DFT results

Task: estimate the r²SCAN result for Al2Os2Fe in I4/mmm, No. 139.
Answer: theoretical density 11.98 g cm⁻³, decomposition energy (negative if stable) 77 meV per atom, crystal binding energy relative to isolated atoms 5.92 eV atom⁻¹ and N(EF) 0.19 per eV per atom